Relaxed structures from a DFT study of these cases:
- a Ga vacancy with added H near the interface of Al2SiO5 on GaN(0001)
- a Ga vacancy near the interface of Al2SiO5 on GaN(0001)

They can include metastable forms and reference structures, such as a clean host or a free molecule. Learned potentials proposed many of the starting structures, and made any amorphous part.

A periodic cell (Al30Ga74H5N75O76Si15, charge +4), relaxed in r2SCAN:
275
Lattice="11.4785 0 0 -0.4415 11.47 0 0.5053 -0.5656 23.5528" pbc="T T T"
N 3.604 0.928 0.037
N 0.482 1.672 0.046
N 10.309 7.849 0.048
N 7.267 8.619 0.016
N 1.02 10.144 0.043
N 2.709 3.958 0.084
N 8.086 5.561 0.06
N 9.404 10.885 0.065
N 4.976 6.278 0.31
Ga 8.481 0.74 0.48
Ga 5.402 1.482 0.495
Ga 7.586 3.739 0.543
Ga 10.701 3.013 0.631
Ga 4.493 4.454 0.628
Ga 1.431 5.294 0.624
Ga 9.9 6.009 0.599
Ga 6.773 6.861 0.627
Ga 3.609 7.578 0.579
Ga 5.892 9.858 0.564
Ga 2.828 10.581 0.611
Ga 2.251 2.185 0.691
Ga 0.6 8.345 0.655
Ga 8.971 9.099 0.705
Ga -0.311 11.393 0.712
N 8.489 0.716 2.469
N 5.415 1.467 2.481
N 7.615 3.766 2.51
N 5.874 9.912 2.527
N 2.31 2.21 2.618
N 10.707 3.002 2.583
N 4.522 4.514 2.592
N 1.442 5.317 2.575
N 9.843 6.062 2.556
N 6.752 6.843 2.593
N 3.636 7.593 2.572
N 0.583 8.357 2.59
N 8.97 9.127 2.625
N 2.78 10.646 2.568
N -0.322 11.402 2.632
Ga 6.741 0.222 3.169
Ga 3.665 0.954 3.208
Ga 0.543 1.726 3.246
Ga 8.932 2.493 3.165
Ga 5.867 3.24 3.167
Ga 2.745 4.014 3.198
Ga 11.155 4.787 3.203
Ga 8.075 5.541 3.176
Ga 4.974 6.313 3.174
Ga 1.889 7.079 3.234
Ga 10.292 7.838 3.215
Ga 7.183 8.637 3.205
Ga 4.109 9.383 3.183
Ga 1.025 10.142 3.236
Ga 9.371 10.931 3.208
N 6.736 0.24 5.139
N 8.937 2.511 5.131
N 5.855 3.276 5.123
N 2.752 4.028 5.146
N 8.064 5.565 5.133
N 4.973 6.334 5.131
N 4.096 9.394 5.144
N 3.654 0.972 5.177
N 0.556 1.743 5.196
N 11.151 4.798 5.152
N 1.889 7.093 5.179
N 10.289 7.863 5.164
N 7.174 8.649 5.156
N 1.014 10.162 5.189
N 9.384 10.944 5.158
Ga 11.596 -0.043 5.812
Ga 8.502 0.741 5.787
Ga 5.409 1.512 5.795
Ga 2.328 2.254 5.815
Ga 10.701 3.021 5.784
Ga 7.614 3.784 5.768
Ga 4.52 4.56 5.775
Ga 1.438 5.3 5.78
Ga 9.833 6.079 5.769
Ga 6.727 6.848 5.785
Ga 3.673 7.604 5.801
Ga 0.574 8.383 5.806
Ga 8.959 9.15 5.762
Ga 5.844 9.928 5.78
Ga 2.78 10.655 5.83
N 10.707 3.029 7.744
N 7.617 3.796 7.736
N 4.468 4.444 7.665
N 1.433 5.303 7.732
N 9.861 6.081 7.722
N 6.888 6.915 7.68
N 3.563 7.699 7.694
N 8.999 9.173 7.714
N 5.834 9.957 7.748
N 11.6 -0.038 7.78
N 8.514 0.755 7.752
N 5.405 1.545 7.761
N 2.317 2.257 7.793
N 0.578 8.405 7.763
N 2.782 10.661 7.812
Ga 6.741 0.276 8.35
Ga 8.074 5.583 8.306
Ga 1.901 7.074 8.324
Ga 10.288 7.864 8.35
Ga 7.2 8.68 8.264
Ga 3.66 0.991 8.406
Ga 0.535 1.753 8.389
Ga 8.951 2.542 8.377
Ga 5.835 3.377 8.387
Ga 2.781 4.083 8.408
Ga 11.167 4.798 8.374
Ga 1.006 10.182 8.445
Ga 9.384 10.941 8.397
Ga 4.112 9.33 8.467
N 7.203 8.713 10.199
N 6.739 0.339 10.32
N 5.8 3.41 10.346
N 11.187 4.825 10.338
N 8.078 5.639 10.277
N 1.845 7.078 10.268
N 10.333 7.859 10.295
N 3.639 1.008 10.394
N 0.508 1.76 10.351
N 8.952 2.599 10.356
N 2.784 4.104 10.387
N 4.114 9.416 10.431
N 9.329 10.937 10.373
H 2.802 7.331 10.511
N 0.979 10.227 10.474
Ga 6.747 6.945 10.614
Ga 5.929 10.012 10.796
Ga 8.499 0.816 10.941
Ga 5.396 1.592 10.914
Ga 2.277 2.296 10.895
Ga 7.589 3.882 10.874
Ga 9.856 6.104 10.908
Ga 11.494 0.003 11.04
Ga 10.719 3.07 10.992
Ga 1.451 5.34 10.996
Ga 0.588 8.393 10.95
Ga 8.96 9.1 10.953
Ga 2.787 10.692 11.031
Ga 4.488 4.605 11.195
N 5.017 6.511 11.315
Ga 4.157 8.431 12.179
O 6.11 6.575 12.43
H 8.984 8.699 12.422
O 5.755 9.563 12.618
O 2.179 2.073 12.737
O 7.485 3.899 12.745
O 9.825 5.62 12.749
O 0.951 8.117 12.733
O 8.279 1.065 12.811
O 5.432 1.795 12.787
O 3.186 10.053 12.848
O 11.02 0.366 12.89
O 11.12 3.165 12.894
O 1.301 5.474 12.911
O 4.071 4.081 12.99
Al 7.067 2.255 13.412
Al 0.574 1.743 13.532
Al 11.238 4.824 13.508
Al 3.804 2.115 13.588
Al 8.272 5.285 13.613
O 3.745 7.319 13.568
Al 9.423 0.135 13.861
O 7.989 10.032 13.923
Al 2.217 6.588 14.014
Si 6.336 9.884 14.134
Al 5.96 6.947 14.232
O 7.837 6.921 14.186
Si 0.426 8.69 14.152
O 3.417 0.658 14.422
O 10.348 8.641 14.369
O 1.181 10.098 14.417
Si 2.751 10.575 14.363
Si 4.227 4.563 14.548
Al 8.655 8.479 14.7
O 5.539 5.387 14.866
O 5.983 8.531 14.918
O 6.26 -0.348 14.974
O 8.745 4.388 14.986
O 7.138 2.274 15.08
O 1.07 7.472 15.114
O 0.771 1.669 15.2
O 4.018 3.044 15.169
O 2.914 5.341 15.197
O 11.231 5.146 15.287
O 9.671 0.655 15.449
O 3.452 10.12 15.81
Si 9.826 4.651 16.072
O 8.539 9.036 16.312
Al 11.531 6.709 16.501
Al 1.045 0.764 16.584
Si 6.695 2.362 16.573
Al 5.135 11.042 16.588
O 5.319 1.454 16.841
Al 3.615 2.342 16.842
O 10.132 3.286 16.909
O 9.719 6.061 16.925
O 0.722 10.517 16.894
Al 9.493 1.258 17.011
Al 2.724 4.967 17.038
O 1.77 3.412 17.076
O 2.699 0.889 17.248
O 6.612 3.838 17.155
O 11.106 8.11 17.448
Al 2.627 10.548 17.378
O 1.44 6.139 17.465
O 6.753 6.748 17.502
O 7.797 1.586 17.561
O 3.884 6.595 17.561
Si 8.133 9.633 17.717
O 6.543 10.167 17.657
Al 11.707 3.152 17.8
O 4.013 3.855 17.758
O 11.301 1.316 17.914
Si 0.36 9.377 18.011
O 9.405 -0.382 18.129
Al 8.433 6.718 18.148
O 1.999 9.007 18.211
O 4.203 10.741 18.153
Si 5.357 6.935 18.26
Al 2.446 7.3 18.424
Al 5.588 4.066 18.514
O 8.39 8.414 18.767
O 5.054 8.282 19.089
Al 5.467 10.033 19.145
O 11.311 4.118 19.193
O 8.781 5.306 19.247
Al 10.714 0.07 19.27
O 5.447 5.636 19.343
O 11.232 10.138 19.261
Al 7.527 1.776 19.416
O 9.162 2.556 19.491
O 6.205 2.909 19.666
Si 9.745 4.111 19.676
O 7.135 0.111 19.969
O 2.242 6.921 20.045
O 10.665 0.883 20.899
O 5.397 9.973 21.013
Al 5.675 5.97 21.066
O 1.779 -0.368 21.295
O 1.409 2.562 21.287
O 10.11 3.862 21.307
O 2.388 4.698 21.315
O 9.445 7.273 21.273
O 6.4 7.516 21.307
O 8.087 9.854 21.315
O 7.637 2.072 21.363
O 4.59 2.451 21.423
O 0.286 8.642 21.44
O 2.965 9.023 21.38
Si 6.784 10.78 21.445
Al 9.433 2.165 21.523
Al 0.483 4.227 21.543
O 0.399 6.048 21.461
Si 2.447 6.322 21.518
Si 6.169 2.923 21.557
O 6.387 4.54 21.64
O 4.131 6.643 21.59
Al 4.627 8.46 21.625
Al 0.829 0.979 21.737
Al 7.995 8.138 21.657
Al 3.061 3.153 21.787
Si 10.929 7.316 21.845
Si 1.556 9.6 21.817
H 4.059 0.376 22.568
H 8.589 5.026 22.593
H 9.917 10.25 22.598
N 7.196 -0.345 23.224
N 9.475 1.948 23.42
N 6.312 2.694 23.446
N 2.344 6.527 23.386
N 11.711 4.179 23.495
N 4.658 8.754 23.533

A periodic cell (Al30Ga74H5N75O76Si15), relaxed in r2SCAN:
275
Lattice="11.4785 0 0 -0.4415 11.47 0 0.5053 -0.5656 23.5528" pbc="T T T"
N 3.592 0.927 0.026
N 7.243 8.611 0.035
N 1 10.138 0.036
N 0.474 1.666 0.058
N 2.7 3.966 0.082
N 8.081 5.556 0.07
N 10.288 7.849 0.058
N 9.388 10.876 0.072
Ga 8.464 0.728 0.496
Ga 5.389 1.498 0.495
Ga 7.577 3.736 0.543
Ga 3.643 7.537 0.535
Ga 10.692 3.006 0.647
Ga 4.513 4.519 0.576
Ga 1.422 5.298 0.627
Ga 9.882 6.008 0.606
Ga 6.702 6.83 0.615
Ga 5.853 9.837 0.555
Ga 2.823 10.557 0.588
Ga 2.249 2.195 0.687
Ga 0.59 8.334 0.653
Ga 8.942 9.085 0.715
Ga -0.325 11.382 0.716
N 8.478 0.69 2.477
N 5.402 1.449 2.475
N 7.605 3.741 2.507
N 4.517 4.501 2.545
N 3.622 7.564 2.531
N 5.852 9.886 2.52
N 2.299 2.195 2.612
N 10.697 2.982 2.592
N 1.433 5.298 2.577
N 9.835 6.042 2.563
N 6.731 6.813 2.571
N 0.568 8.336 2.587
N 8.956 9.103 2.631
N 2.763 10.622 2.551
N -0.338 11.381 2.633
Ga 6.721 0.192 3.166
Ga 3.651 0.929 3.196
Ga 8.916 2.47 3.172
Ga 5.84 3.233 3.157
Ga 2.758 4.002 3.191
Ga 11.149 4.769 3.214
Ga 8.054 5.526 3.17
Ga 4.956 6.289 3.162
Ga 1.889 7.064 3.228
Ga 10.279 7.818 3.229
Ga 7.162 8.599 3.191
Ga 4.087 9.345 3.17
Ga 1.011 10.117 3.236
Ga 9.357 10.9 3.222
Ga 0.536 1.704 3.25
N 6.727 0.189 5.129
N 8.932 2.465 5.128
N 5.845 3.234 5.112
N 2.749 3.995 5.145
N 8.06 5.519 5.12
N 4.959 6.292 5.123
N 7.164 8.607 5.136
N 4.079 9.355 5.135
N 3.64 0.936 5.156
N 0.548 1.698 5.195
N 11.152 4.761 5.16
N 1.877 7.064 5.175
N 10.275 7.829 5.177
N 0.997 10.122 5.184
N 9.373 10.893 5.167
Ga 11.582 -0.088 5.829
Ga 8.491 0.693 5.792
Ga 5.401 1.465 5.781
Ga 2.322 2.217 5.815
Ga 10.694 2.979 5.788
Ga 7.605 3.739 5.763
Ga 4.522 4.518 5.782
Ga 1.44 5.272 5.796
Ga 9.82 6.035 5.777
Ga 6.723 6.803 5.759
Ga 3.656 7.567 5.768
Ga 0.562 8.342 5.828
Ga 8.928 9.101 5.793
Ga 5.839 9.871 5.781
Ga 2.765 10.623 5.818
N 6.889 6.853 7.64
N 8.507 0.691 7.743
N 5.394 1.46 7.729
N 10.702 2.974 7.739
N 7.613 3.728 7.717
N 4.474 4.37 7.68
N 1.442 5.272 7.747
N 9.854 6.03 7.719
N 3.614 7.604 7.715
N 8.953 9.111 7.744
N 5.835 9.876 7.738
N 11.578 -0.097 7.794
N 2.302 2.197 7.784
N 0.58 8.353 7.783
N 2.758 10.614 7.786
H 4.311 6.93 8.05
Ga 6.731 0.199 8.349
Ga 8.046 5.527 8.307
Ga 3.65 0.929 8.409
Ga 0.525 1.695 8.398
Ga 8.941 2.475 8.377
Ga 5.836 3.274 8.378
Ga 2.768 4.014 8.41
Ga 11.162 4.75 8.366
Ga 1.887 7.043 8.408
Ga 10.276 7.821 8.358
Ga 7.163 8.578 8.359
Ga 4.091 9.343 8.439
Ga 9.358 10.875 8.428
Ga 0.998 10.136 8.475
N 8.078 5.538 10.231
N 6.714 0.219 10.271
N 8.948 2.489 10.34
N 5.817 3.252 10.318
N 11.171 4.751 10.318
N 1.89 7.053 10.336
N 10.3 7.809 10.296
N 7.147 8.568 10.296
N 3.639 0.91 10.381
N 0.499 1.686 10.363
N 2.735 3.993 10.373
N 4.07 9.3 10.383
N 9.309 10.857 10.407
N 0.979 10.168 10.49
N 4.921 6.247 10.576
Ga 6.709 6.767 10.846
Ga 5.404 1.457 10.941
Ga 2.283 2.195 10.891
Ga 7.595 3.792 10.856
Ga 9.83 6.037 10.855
Ga 0.569 8.321 10.948
Ga 5.848 9.874 10.9
Ga 8.44 0.712 10.966
Ga 10.699 3.002 10.983
Ga 1.437 5.294 10.973
Ga 8.908 9.015 11.006
Ga 11.484 -0.069 11.054
Ga 4.496 4.483 11.06
Ga 3.623 7.534 11.135
Ga 2.814 10.591 11.119
H 9.046 8.679 12.49
O 6.007 10.341 12.61
O 7.559 3.837 12.706
O 9.798 5.672 12.705
O 6.893 6.454 12.665
O 8.343 1.087 12.837
O 5.449 1.809 12.803
O 2.227 2.069 12.753
O 0.916 8.18 12.758
O 11.081 0.366 12.91
O 11.1 3.153 12.891
O 4.127 4.131 12.939
O 1.194 5.448 12.878
O 3.543 7.147 12.939
O 3.302 10.434 12.885
Al 7.104 2.262 13.412
Al 0.61 1.769 13.521
Al 11.142 4.828 13.495
Al 8.195 5.428 13.504
Al 3.858 2.233 13.612
Al 2.149 6.643 13.826
Al 9.498 0.181 13.889
O 8.131 10.092 14.021
Si 6.444 10.079 14.101
Si 0.539 8.82 14.191
Al 6.346 7.046 14.268
O 1.328 10.203 14.443
Si 2.868 10.789 14.381
Si 4.275 4.743 14.463
O 10.486 8.89 14.51
O 8.122 7.031 14.63
O 5.939 8.649 14.635
O 3.455 0.886 14.654
O 5.565 5.589 14.815
O 8.754 4.474 14.878
Al 8.825 8.635 14.86
O 7.103 2.403 15.083
O 2.955 5.505 15.121
O 1.147 7.54 15.093
O 6.465 -0.277 15.161
O 0.78 1.729 15.196
O 4.091 3.238 15.16
O 11.194 5.242 15.273
O 9.722 0.751 15.47
O 3.547 10.27 15.846
Si 9.76 4.753 16.033
Al 0.089 6.755 16.445
O 8.612 9.225 16.434
Al 1.058 0.821 16.576
Si 6.666 2.442 16.578
Al 5.605 -0.373 16.652
Al 3.622 2.4 16.769
O 5.303 1.521 16.852
O 10.102 3.365 16.858
O 0.75 10.574 16.877
Al 9.489 1.377 17.011
O 1.772 3.511 16.977
Al 2.777 5.045 16.984
O 9.691 6.112 16.958
O 6.599 3.898 17.218
O 2.681 0.976 17.31
O 1.459 6.183 17.427
O 11.148 8.146 17.421
Al 2.65 10.635 17.394
O 7.772 1.613 17.525
Al 11.712 3.241 17.706
O 3.888 6.614 17.697
O 6.706 6.789 17.731
O 4.003 3.887 17.769
Si 8.136 9.706 17.844
O 6.524 10.137 17.762
O 11.305 1.391 17.885
Si 0.382 9.425 17.98
O 9.359 -0.277 18.24
Al 8.427 6.741 18.23
O 2.018 9.059 18.199
O 4.202 10.808 18.218
Si 5.318 6.905 18.525
Al 2.408 7.33 18.452
Al 5.562 4.087 18.6
O 8.43 8.449 18.839
O 11.314 4.109 19.159
Al 5.435 10.071 19.22
O 11.237 10.199 19.217
Al 10.744 0.154 19.256
O 8.819 5.312 19.272
O 4.962 8.31 19.281
Al 7.541 1.727 19.383
O 9.165 2.543 19.44
O 6.204 2.819 19.638
O 5.385 5.591 19.552
Si 9.757 4.091 19.66
O 7.086 0.082 19.961
O 2.068 6.962 20.056
O 10.683 0.902 20.907
O 5.353 10.026 21.084
O 1.749 -0.37 21.297
O 7.669 1.971 21.341
O 1.418 2.567 21.301
O 10.12 3.813 21.288
O 2.331 4.725 21.305
O 9.392 7.304 21.293
O 6.36 7.497 21.34
O 8.046 9.863 21.338
O 4.613 2.611 21.412
O 0.238 8.647 21.447
O 2.933 9.046 21.357
Al 9.439 2.141 21.54
Si 6.245 2.933 21.511
O 6.704 4.476 21.497
Al 5.676 5.874 21.502
O 0.278 6.02 21.465
Si 2.428 6.353 21.496
O 4.058 6.68 21.501
Al 4.612 8.437 21.523
Si 6.758 10.807 21.476
Al 0.462 4.231 21.565
Al 7.936 8.144 21.684
Al 0.834 0.991 21.756
Al 3.053 3.203 21.788
Si 1.524 9.593 21.812
Si 10.877 7.315 21.853
H 4.047 0.363 22.558
H 8.55 5.003 22.602
H 9.898 10.235 22.606
N 7.183 -0.338 23.251
N 9.472 1.935 23.431
N 6.319 2.693 23.414
N 2.319 6.524 23.367
N 11.697 4.17 23.509
N 5.48 5.718 23.524
N 4.634 8.739 23.49

A periodic cell (Al30Ga74H5N75O76Si15), relaxed in r2SCAN:
275
Lattice="11.4785 0 0 -0.4415 11.47 0 0.5053 -0.5656 23.5528" pbc="T T T"
N 3.592 0.924 0.024
N 7.243 8.608 0.035
N 1 10.136 0.034
N 0.473 1.664 0.057
N 2.7 3.963 0.079
N 8.08 5.554 0.071
N 10.288 7.847 0.057
N 9.387 10.874 0.073
Ga 8.463 0.725 0.496
Ga 5.388 1.496 0.493
Ga 7.576 3.735 0.543
Ga 3.642 7.535 0.53
Ga 10.691 3.004 0.645
Ga 4.511 4.517 0.574
Ga 1.42 5.295 0.623
Ga 9.883 6.005 0.604
Ga 6.701 6.829 0.616
Ga 5.853 9.835 0.554
Ga 2.823 10.555 0.585
Ga 2.249 2.192 0.685
Ga 0.59 8.332 0.651
Ga 8.942 9.082 0.715
Ga -0.324 11.379 0.715
N 8.477 0.688 2.478
N 5.402 1.447 2.474
N 7.605 3.74 2.509
N 4.514 4.499 2.544
N 3.621 7.562 2.525
N 5.854 9.884 2.519
N 2.763 10.619 2.549
N 2.299 2.191 2.609
N 10.696 2.979 2.591
N 1.431 5.294 2.571
N 9.834 6.039 2.562
N 6.729 6.812 2.575
N 0.568 8.334 2.583
N 8.956 9.101 2.632
N -0.337 11.378 2.633
Ga 6.72 0.19 3.166
Ga 3.651 0.925 3.195
Ga 0.536 1.701 3.249
Ga 8.916 2.468 3.171
Ga 5.838 3.231 3.155
Ga 2.754 3.998 3.187
Ga 11.15 4.767 3.212
Ga 8.055 5.525 3.169
Ga 4.949 6.288 3.158
Ga 1.889 7.059 3.224
Ga 10.282 7.816 3.227
Ga 7.164 8.599 3.192
Ga 4.087 9.341 3.167
Ga 1.012 10.113 3.236
Ga 9.358 10.898 3.222
N 6.726 0.187 5.129
N 8.93 2.464 5.129
N 5.842 3.233 5.11
N 2.742 3.99 5.139
N 8.056 5.524 5.127
N 4.95 6.291 5.12
N 7.165 8.601 5.145
N 4.083 9.354 5.127
N 3.639 0.931 5.155
N 0.546 1.695 5.195
N 11.148 4.758 5.158
N 1.87 7.056 5.165
N 10.276 7.829 5.176
N 0.998 10.118 5.185
N 9.373 10.892 5.168
Ga 6.715 6.802 5.723
Ga 11.584 -0.092 5.829
Ga 8.489 0.691 5.792
Ga 5.398 1.464 5.78
Ga 2.32 2.214 5.814
Ga 10.693 2.976 5.787
Ga 7.601 3.737 5.761
Ga 4.51 4.516 5.779
Ga 1.438 5.27 5.794
Ga 9.825 6.036 5.772
Ga 3.648 7.564 5.798
Ga 0.569 8.336 5.832
Ga 8.934 9.101 5.79
Ga 5.833 9.87 5.783
Ga 2.767 10.615 5.82
N 8.504 0.686 7.743
N 5.392 1.464 7.728
N 10.698 2.975 7.739
N 7.607 3.73 7.717
N 4.473 4.385 7.673
N 1.434 5.272 7.744
N 9.834 6.034 7.717
N 6.779 6.822 7.67
N 3.547 7.666 7.685
N 8.934 9.093 7.745
N 5.833 9.878 7.738
N 11.573 -0.102 7.794
N 2.303 2.195 7.783
N 0.564 8.353 7.786
N 2.756 10.621 7.785
H 5.85 6.538 8.002
Ga 8.068 5.514 8.313
Ga 6.725 0.2 8.351
Ga 3.652 0.933 8.413
Ga 0.524 1.694 8.397
Ga 8.94 2.472 8.378
Ga 5.826 3.276 8.377
Ga 2.771 4.027 8.403
Ga 11.158 4.757 8.363
Ga 1.92 7.041 8.407
Ga 10.274 7.817 8.367
Ga 7.158 8.602 8.369
Ga 4.09 9.31 8.444
Ga 9.356 10.865 8.426
Ga 1 10.131 8.473
N 8.072 5.544 10.232
N 6.712 0.221 10.273
N 8.945 2.491 10.34
N 5.814 3.257 10.317
N 11.166 4.754 10.316
N 1.889 7.054 10.338
N 10.298 7.81 10.301
N 7.144 8.568 10.298
N 3.638 0.915 10.382
N 0.497 1.688 10.361
N 2.733 3.998 10.368
N 4.069 9.303 10.388
N 9.307 10.855 10.405
N 0.978 10.169 10.488
N 4.926 6.255 10.573
Ga 5.402 1.462 10.943
Ga 2.283 2.2 10.888
Ga 7.59 3.794 10.858
Ga 9.828 6.038 10.861
Ga 6.706 6.773 10.87
Ga 0.572 8.322 10.947
Ga 5.841 9.877 10.905
Ga 8.438 0.713 10.967
Ga 10.697 3.004 10.981
Ga 1.435 5.298 10.97
Ga 8.906 9.016 11.011
Ga 11.484 -0.069 11.052
Ga 4.492 4.495 11.054
Ga 3.628 7.529 11.137
Ga 2.814 10.593 11.117
H 9.028 8.669 12.493
O 6.012 10.34 12.614
O 7.562 3.839 12.707
O 9.796 5.672 12.709
O 6.893 6.453 12.68
O 8.344 1.087 12.837
O 5.449 1.813 12.804
O 2.227 2.073 12.75
O 0.909 8.184 12.759
O 11.081 0.368 12.908
O 11.1 3.154 12.889
O 4.128 4.138 12.938
O 1.192 5.45 12.877
O 3.537 7.155 12.946
O 3.305 10.452 12.885
Al 7.104 2.264 13.412
Al 0.611 1.771 13.518
Al 11.143 4.828 13.496
Al 8.196 5.429 13.512
Al 3.858 2.239 13.611
Al 2.145 6.649 13.826
Al 9.5 0.183 13.89
O 8.133 10.095 14.026
Si 6.446 10.081 14.105
Si 0.537 8.827 14.191
Al 6.35 7.049 14.283
O 1.331 10.207 14.442
Si 2.869 10.797 14.382
Si 4.273 4.751 14.462
O 10.484 8.907 14.508
O 8.127 7.033 14.641
O 5.943 8.653 14.644
O 3.454 0.895 14.659
O 5.562 5.594 14.823
O 8.752 4.473 14.884
Al 8.827 8.639 14.866
O 7.101 2.406 15.083
O 2.951 5.508 15.121
O 1.139 7.544 15.093
O 6.466 -0.273 15.162
O 0.78 1.729 15.194
O 4.09 3.244 15.159
O 11.193 5.242 15.274
O 9.722 0.757 15.47
O 3.548 10.276 15.846
Si 9.761 4.754 16.036
Al 0.088 6.757 16.447
O 8.616 9.228 16.44
Al 1.058 0.823 16.575
Si 6.666 2.443 16.578
Al 5.605 -0.371 16.653
Al 3.623 2.4 16.764
O 5.302 1.522 16.852
O 10.102 3.367 16.864
O 0.75 10.576 16.877
Al 9.489 1.379 17.013
O 1.769 3.513 16.978
Al 2.776 5.045 16.982
O 9.693 6.113 16.962
O 6.599 3.899 17.22
O 2.68 0.978 17.31
O 1.458 6.185 17.427
O 11.148 8.147 17.422
Al 2.649 10.638 17.394
O 7.771 1.612 17.525
Al 11.712 3.242 17.711
O 3.888 6.615 17.696
O 6.706 6.791 17.73
O 4.001 3.887 17.767
Si 8.136 9.707 17.848
O 6.524 10.137 17.763
O 11.305 1.392 17.886
Si 0.382 9.427 17.98
O 9.357 -0.274 18.243
Al 8.426 6.743 18.232
O 2.018 9.06 18.198
O 4.202 10.81 18.219
Si 5.318 6.905 18.524
Al 2.408 7.331 18.451
Al 5.56 4.085 18.599
O 8.428 8.45 18.843
O 11.314 4.108 19.167
Al 5.434 10.071 19.221
O 11.237 10.2 19.217
Al 10.744 0.155 19.257
O 8.818 5.312 19.273
O 4.961 8.309 19.282
Al 7.541 1.726 19.382
O 9.164 2.543 19.438
O 6.204 2.818 19.638
O 5.385 5.59 19.551
Si 9.753 4.09 19.662
O 7.086 0.081 19.962
O 2.068 6.963 20.055
O 10.682 0.902 20.908
O 5.353 10.025 21.084
O 1.749 -0.372 21.296
O 7.669 1.97 21.341
O 1.418 2.564 21.299
O 10.115 3.811 21.29
O 2.331 4.723 21.301
O 9.393 7.302 21.292
O 6.361 7.495 21.339
O 8.047 9.862 21.339
O 4.613 2.609 21.411
O 0.238 8.645 21.446
O 2.934 9.045 21.355
Al 9.438 2.139 21.542
Si 6.244 2.931 21.509
O 6.704 4.475 21.497
Al 5.677 5.873 21.5
O 0.278 6.018 21.463
Si 2.428 6.35 21.494
O 4.059 6.677 21.5
Al 4.613 8.435 21.519
Si 6.758 10.806 21.476
Al 0.461 4.229 21.559
Al 7.936 8.142 21.683
Al 0.834 0.989 21.755
Al 3.052 3.201 21.786
Si 1.525 9.591 21.81
Si 10.877 7.314 21.852
H 4.048 0.36 22.556
H 8.547 5.001 22.604
H 9.898 10.233 22.606
N 7.183 -0.34 23.251
N 9.471 1.932 23.433
N 6.319 2.691 23.414
N 2.318 6.521 23.364
N 11.696 4.167 23.504
N 5.481 5.716 23.524
N 4.635 8.737 23.488
